First-principles data

As at the O position in monoclinic hafnium dioxide [P2$_{1}$/c, #14] (on O bonded to 3 Hf at 2.08 Å on average, magnetization 0 μB per cell at charge +1 and 1 μB per cell at charge 0) was studied in HISS (remark: it has rearranged away from the named sites; a lower electronic state was found; one charge is never the lowest (negative U); the host also self-traps holes; such values missed their lab check), where its E$_{em}$^vert (h⁺ capture, initial q = 0) equals 2.34 eV and its vertical photoionization energy for hole emission from charge state +1 equals 6.14 eV.

Interstitial Ti in Si (elemental silicon) (spin-polarized, total moment 3 μB at charge state +1 and 2 μB at charge state 0) was studied in DD-r²SCAN (remark: this level is far from its measurements; such values missed their lab check), where its vertical emission energy for radiative electron capture at charge state +1 equals 0.10 eV, its vertical photoionisation energy for electron release from charge state 0 equals 0.19 eV, its E$_{em}$^vert (h⁺ capture, initial q = 0) equals 0.96 eV and its vertical photoionization energy for hole emission from charge state +1 equals 1.04 eV.

A N-site vacancy neighboring Ge at the Si position in beta-trisilicon tetranitride (3-coordinate N site, mean N–Si bond length 1.74 Å, spin-only moments 1 μB (charge -2) and 0 μB (charge -3), charge -3 in a higher-lying local minimum) was studied in HISS (remark: such values missed their lab check), where its vertical emission energy for radiative electron capture at charge state -2 equals 0.10 eV, its vertical photoionisation energy for electron release from charge state -3 equals 2.28 eV, its E$_{em}$^vert (h⁺ capture, initial q = -3) equals 4.34 eV and its vertical photoionization energy for hole emission from charge state -2 equals 6.53 eV.

Within HSE06, Re on Zr's site in monoclinic ZrO2 [P21/c] (net spin 3 μB at charge 0 and 2 μB at charge -1) (remark: the host also self-traps holes; such energies were too low in their lab check) is found to have an E$_{em}$^vert (h⁺ capture, initial q = -1) of 3.83 eV.